1. orthorhombic Cd2MgSe2S (110) surface [Cmc2_1, no. 36]: r2SCAN+rVV10 surface energy σ 0.5 J m-2
2. ZrAsP [C2/m], interstitial H: r²SCAN Eb of one added H atom -0.34 eV, volume change on inserting one H atom 3.5 Å³, change in total magnetic moment of the cell on adding one H atom 0.00 μB
3. L12 AuPd3: r²SCAN shear modulus 48 GPa, elastic modulus (E) 131 GPa
4. trigonal ZnMg2As2 [P3m1, no. 156]: HSE06 theoretical VBM–CBM gap 1.1 eV
5. Li2Ba2AgAsTe2 [P-3m1]: r2SCAN+rVV10 density 5.14 g/cm^3, energy above the lowest-energy combination of other phases 27 meV/atom, cohesive energy (E_coh) 3.68 eV/atom
6. hexagonal AlU2C [P6_3/mmc, no. 194]: r²SCAN atomic volume 18 Å3/atom
7. monoclinic Zn7Hg7CuGdSe8S8 [Cm, no. 8]: r2SCAN+rVV10 atomic volume 24 Å3/atom
8. Mn2Fe6GeAs7 [Pm]: r²SCAN bulk modulus K 80 GPa
9. rhombohedral YLaI2Cl4 [R32, no. 155]: an estimate of Ce³⁺'s light (r2SCAN+U ΔSCF and a learned potential's force constants) predicted Stokes shift ΔS of the Ce³⁺ activator 0.10 eV, predicted full width at half maximum of each of the two Ce³⁺ emission sub-bands at 300 K 121 meV
10. CrTa6O16 [Pm]: r²SCAN maximum atomic magnetic moment μ_max 2.88 μB, μ0M 0.00 T, energy gain of the FM state over the most stable alternative spin configuration -42 meV per magnetic atom
11. orthorhombic YGe3 (130) surface [Cmcm, no. 63]: r²SCAN surface energy σ 0.9 J m-2
12. pyrite-type SiO2 [Pa-3]: r²SCAN theoretical VBM–CBM gap 5.4 eV [measured: SiO2 (amorphous, fused silica): band gap = 9.0 eV (298 K)]
13. hexagonal TiTl2F6 [P6_3mc, no. 186]: r²SCAN bulk modulus K 27 GPa
14. rhombohedral H3O4N [R3, no. 146]: r2SCAN+rVV10 hole self-trapping energy 1.73 eV, separation between the STH level and the top of the valence band 3.72 eV
15. orthorhombic Li2KP [Pmmn, no. 59]: r²SCAN r2SCAN electronic dielectric constant 5.01
16. Heusler Ru2TiAl [Fm-3m]: r²SCAN density 8.30 g/cm^3, energy above the lowest-energy combination of other phases -3 meV/atom, cohesive energy (E_coh) 6.05 eV/atom, density of states at the Fermi level 0.88 per eV per atom
17. In2Ti4N5 [R-3m]: r²SCAN density 6.05 g/cm^3, energy above the lowest-energy combination of other phases 52 meV/atom, cohesive energy (E_coh) 5.71 eV/atom, density of states at the Fermi level 0.27 per eV per atom
18. orthorhombic Zr5N6 [Cmcm, no. 63], dilute limit of Cu doping: r²SCAN Cu solution energy E_sol 0.97 eV, Cu solution enthalpy at saturation 0.97 eV, ΔV per Cu atom 1.2 Å³, excess of the dissolution enthalpy at saturation over its element-referenced value 0.00 eV
19. orthorhombic AgK2Sb [Cmcm, no. 63]: r2SCAN+rVV10 bulk modulus K 21 GPa
20. Ag2ZnSiSe4 [I-4], (101) surface: r²SCAN surface energy σ 0.3 J m-2
21. hexagonal Zr3SiC2 [P6_3/mmc, no. 194]: r²SCAN bulk modulus K 176 GPa
22. BaSc2Se4 [Cmcm]: PBEsol shear modulus 32 GPa, elastic modulus (E) 80 GPa
23. cubic Zr21Lu6C26 [Fm-3m, no. 225], H in an interstitial position (H_i): r²SCAN Eb of one added H atom 1.53 eV, volume change on inserting one H atom -0.8 Å³, change in total magnetic moment of the cell on adding one H atom -0.94 μB
24. cubic TcRbO3 [Pm-3m, no. 221]: r2SCAN+rVV10 density 6.35 g/cm^3, energy above the lowest-energy combination of other phases 61 meV/atom, cohesive energy (E_coh) 4.97 eV/atom, density of states at the Fermi level 0.31 per eV per atom
25. trigonal Ti13Pt2N12 [P-3m1, no. 164]: r²SCAN net spin moment 0.0 Bohr magnetons per atom
26. rhombohedral Ga2TaTi2C2 [R-3m, no. 166]: a learned potential, on slabs that it relaxed and DFT didn't Wulff-averaged surface energy from slabs optimized by a machine learning interatomic potential without DFT relaxation 1.57 J m-2, area fraction of the dominant facet family in the Wulff shape (MLIP-relaxed slabs, no DFT relaxation) 48 %, Wulff shape flatness (MLIP-relaxed slabs, no DFT relaxation) 1.53, elongation of the Wulff construction from slabs optimized with a machine learning interatomic potential but not with DFT 1, equilibrium morphology sphericity (slabs optimised by ML potential, not by DFT) 0.84
27. trigonal TaAl3Sr3Si2O14 [P321, no. 150]: HSE06 theoretical VBM–CBM gap 6.5 eV
28. monoclinic Ti4Cs18O17 [P2_1/c, no. 14]: HSE06 theoretical smallest direct gap 2.36 eV
29. trigonal SnZn26Te27 (21-30) surface [P3m1, no. 156]: r2SCAN+rVV10 (remark: perhaps lowered by a distortion) surface energy σ 0.5 J m-2
30. Ni11CuSn2Te4 [P4mm]: r²SCAN enthalpy of formation -0.1 eV/atom
31. monoclinic IrAl4ScBa6O15 [Pc, no. 7]: r²SCAN atomic volume 15 Å3/atom
32. rhombohedral CrRbO2 [R-3m, no. 166]: HSE06 theoretical smallest direct gap 4.26 eV